Simulation summary

## A-type La₂O₃, substitutional Zn on the La site, charge +2, spin 3/2, about C3v symmetry, nucleus: La with 7 O at 2.32 to 2.78 Å, 5.33 Å from the atom with the most spin, mean of 3 alike
r2SCAN on HSE06 geometries results
remark: a lower, rearranged state exists; the ground state is unsure; the isotropic part lacks core polarization
¹³⁹La Fermi contact hyperfine coupling: 1.65 MHz
axial component T of the ¹³⁹La A-tensor (A∥ = a_iso + 2T): 0.84 MHz